Calculated properties

interstitial O in amorphous In-Ga oxide (In:Ga = 1:5), at a site where it rests at charge 0 as a peroxide ion, with O bonded to Ga at 1.86 Å, Ga at 2.35 Å, and O bonded to Ga at 2.04 Å, Ga at 2.19 Å, In at 2.32 Å, Fermi level at the conduction band minimum, against ½O2; HISS (remark: a learned potential made the glass; not checked against measurements, and a related check on crystals missed; a single hole may be bound too weakly; one site in one model; includes a lasting rearrangement of the glass); energy of formation for charge state -1 -0.48 eV
gas-phase oxidative addition NbHCp2 + HCl → NbH2Cp2Cl; PW6B95-D3(BJ) on a saddle from the learned potential OrbMol-v2 (remark: not checked against measurements; DFT didn't confirm this saddle); electronic energy of the transition state with respect to the separated reactants, triplet pathway 152.1 kJ/mol
monoclinic hafnium(IV) oxide, nearest-neighbor Sn_{Hf}–Ca_{Hf} pair, charge -1, spin 1/2, about C1 symmetry, nucleus: Ca with 7 O at 2.19 to 2.44 Å, part of the defect, 2.44 Å from the atom with the most spin; DD-PBE0 on HSE06 geometries (remark: this charge is never the stable one); ⁴³Ca quadrupolar coupling constant CQ -4.45 MHz; net spin within the atom's Voronoi cell 0.010 electrons
O diffusion along the Σ13 (320)[001] symmetric tilt grain boundary in fcc Cu; RPBE (remark: the same calculation in r2SCAN missed its lab check); interstitial O Em ∥ [001] 0.41 eV; interstitial O Em ∥ [2-30] 1.21 eV
hafnium zirconate (HfZrO4) (Pc), nearest-neighbor Ta_{Hf}–Mg_{Hf} pair, polar orthorhombic phase, Hf and Zr in alternate (001) planes, charge -2, spin 1/2, about C1 symmetry, nucleus: Ta with 7 O at 2.01 to 2.31 Å, part of the defect and with the most spin; r2SCAN on HSE06 geometries (remark: transition-metal guests' couplings missed their lab check; the orbital term is left out, and may be large; the isotropic part lacks core polarization; in a test radical the isotropic part was over 25% off the all-electron value); axial component b of the ¹⁸¹Ta hyperfine tensor (A∥ = A_iso + 2b) -60.8 MHz
elementary step SiH2Cl2* → SiHCl2* + H* on the Si termination of Mo3Si(110) at 17.7 nm⁻² Mo precoverage, periodic surface cell of 1.35 square nanometres; rev-vdW-DF2 (remark: not checked against measurements; an adsorbed state may be short-lived; it may split as it lands); surface reaction energy ΔE, each adsorbate in its own cell -2.45 eV
a regular As-As bond near the interface of Al2O3 on As-terminated GaAs(001), 1.0 Å into the GaAs from interface 1, the upper As-terminated (001) face of GaAs against Al2O3, at a site bonded to 1 As + 2 Ga; hybrid DFT (HSE06) (remark: one site in one model); M_tot (spin) for charge state 0 0.00 μB; shortest distance across the site, As-As (charge state 0) 2.53 Å
α-cristobalite SiO2(101) surface with 4.9 single silanol groups/nm², reaction Y-O-H* + Ti(OMe)4 → Y-O-Ti(OMe)3* + MeOH (next cycle's ligand exchange; following O-H* + YCp3 → O-Y(C5H5)2* + CpH and then O-Y(C5H5)2* + H2O → O-Y(C5H5)(OH)* + CpH and then O-Y(C5H5)(OH)* + H2O → O-Y(OH)2* + CpH; the grafted Y is bonded to three O and one OH of the surface), computational cell spanning 1.63 nm^2; HSE06-D3(BJ)//r2SCAN+rVV10 (remark: a surface group had already gained or lost an atom, unlike in the equation; the reference surface relaxed to a lower form; the starting fragment isn't quite the equation's); theoretical energy gap of the unreacted thin slab including surface states 6.47 eV; highest occupied level of the slab relative to the vacuum level before the reaction -7.66 eV; slab LUMO energy relative to vacuum before the reaction step -1.19 eV; theoretical band gap of the thin slab at the transition state (surface states included) 5.94 eV; theoretical post-reaction bandgap of the thin slab with surface states included and any volatile product desorbed 6.22 eV; vacuum-aligned highest occupied eigenvalue of the slab in the final state without any gas-phase product -7.56 eV